Simulation summary

| Compound | Space group | System | Functional | Calculated band-gap energy [eV] |
|---|---|---|---|---|
| CaHMgP | R-3m | +2% biaxial strain in the (0001) plane | DFT-HSE06 | 2.06 |
| Cd2MgTe3 | Cc | - | TM | 1.50 |